Q: What does DFT (r2SCAN) give for an extra Ti atom in amorphous Zr41Si11N48 (relaxed from the largest voids, mean over sites) (remark: a learned potential made the glass)?
A: The Bader charge of Ti (at rest) is 1.54 e, the Bader volume of Ti (at rest) is 10.5 Å³, the magnetic moment of Ti (at rest) is 0.1 μB and the distance from Ti to its nearest atom (at rest) is 1.97 Å.

Q: What does r2SCAN on r2SCAN+rVV10 geometries give for a surface Ti atom (bonded to 9 Ti, and to O and C of the adsorbate; level with the adsorbate-free surface's top heavy atom; one of 2 alike) beside reacted HCOOH (split into CHO2 (on Ti) and H (on Ti)) on bare Ti(0001) slab (coverage 0.84 per nm²) (remark: other products may be lower)?
A: The Bader charge of Ti (ground state) is 0.49 e and the Bader charge of Ti (with the core hole, counting its charge) is -0.29 e.

Q: What does DFT (r2SCAN) give for an interstitial Ti in p-OSG (SiCOH), CH3/Si = 2/3 (charge +1, mean over cells' lowest sites) (remark: the glass is a bond-switching model)?
A: The Bader charge of Ti is 1.78 e and the net spin moment is 1 μB.

Q: What does DFT (r2SCAN) give for TiO₂ (titanium dioxide) [I4₁/amd] (anatase structure)?
A: The Bader charge of Ti (on the site beside 6 O) is 2.36 e and the Bader charge of O (on the site beside 3 Ti) is -1.18 e.

Task: estimate the DFT (r2SCAN) result for a Ti atom (bonded to 2 N at 2.07 to 2.08 Å, 3 O at 2.11 to 2.58 Å and 1 Cl at 2.35 Å; bonded to the added Cl; in the electrode's outer plane that the polarization points towards) at Cl on N's site (0.9 Å into the electrode from the electrode's outer plane that the polarization points towards) in a stack of orthorhombic-phase Hf₀.₅Zr₀.₅O₂ with TiN(111) top and bottom electrodes and 5.6 O atoms added per nm² (remark: one small model of the interface; the oxide has a head-to-head domain wall).
Answer: Bader charge of Ti (ground state) 1.45 e

Task: estimate the DFT (r2SCAN) result for the silicon-titanium pair (Si_Hf–Ti_Hf) in monoclinic hafnium oxide [P2₁/c] (charge 0, atom: Ti with 6 O at 1.83 to 2.28 Å, part of the defect).
Answer: Bader charge of Ti (ground state) 2.29 e

Q: What does DFT (r2SCAN) give for a Ti atom (bonded to 4 N at 1.94 to 2.14 Å and 1 O at 2.23 Å; 2.8 Å from the defect's centre; in the electrode's outer plane) at Al on N's site (2.0 Å into the amorphous SiO2 from the electrode's outer plane) in a stack of TiN(001)/amorphous SiO₂/TiN(001) with an excess of 1.7 O atoms nm⁻² (remark: one small model of the interface; atoms move off their sites)?
A: The Bader charge of Ti (ground state) is 1.73 e.

Task: estimate the DFT (r2SCAN) result for Ti migration by the interstitial mechanism in IrSi [Pnma] (axes b < a < c).
Answer: Bader charge of Ti (at the transition state) 1.53 e, magnetic moment of Ti (at the transition state) 0 μB, relaxation volume (at the transition state) 20.6 Å³, shortest Ti-Ir distance (at the transition state) 2.40 Å and shortest Ti-Si distance (at the transition state) 2.55 Å

Q: What does DFT (r2SCAN) give for decohesion at a (111) layer of titanium atoms substituting for rhodium in Rh (rhodium) [Fm3̄m] (4.0 Ti per nm² or 1 per 4 primitive cells of the plane, neutral cell, cut between atomic planes 2.19 Å apart, with Ti on the relaxed surface after cleaving) (remark: r2SCAN probably overstates the clean faces' magnetism)?
A: The Bader charge of Ti is 1.47 e, the shortest Ti-Rh distance is 2.61 Å and the height of Ti above the outermost host atom is -0.05 Å.

Task: estimate the r2SCAN on r2SCAN+rVV10 geometries result for a surface Ti atom (bonded to 5 N, and to N of the adsorbate; level with the adsorbate-free surface's top heavy atom) beside the adsorbed product of the step SiH3(NSi2H6) → SiH3* + NSi2H6* on TiN(100) (clean surface) (coverage 0.86 per nm²) (remark: the program warned about the relaxation's electronic state; the product may have lower forms).
Answer: Bader charge of Ti (ground state) 1.89 e and Bader charge of Ti (with the core hole, counting its charge) 1.50 e

Q: What does DFT (r2SCAN) give for titanium substituting for iridium in IrO₂ (iridium oxide) [P4₂/mnm]?
A: The Bader charge of Ti is 2.34 e, the magnetic moment of Ti is 0 μB, the relaxation volume is -0.6 Å³ and the shortest Ti-O distance is 1.96 Å.

Q: What does DFT (r2SCAN) give for an added Ti atom (bonded to 5 O at 1.85 to 2.01 Å and 1 N at 2.27 Å; 2.2 Å into the amorphous Al2O3 from the electrode's outer plane) at Ti on Al's site (2.2 Å into the amorphous Al2O3 from the electrode's outer plane) in a stack of TiN(001)/amorphous Al₂O₃/TiN(001) with an excess of 5.2 O atoms nm⁻² (remark: one small model of the interface; the stack has a lower, rebuilt form)?
A: The Bader charge of Ti (ground state) is 2.29 e and the gain of electrons on the atom with a core hole (in the bands within about 1 eV of the Fermi level) is 1.11.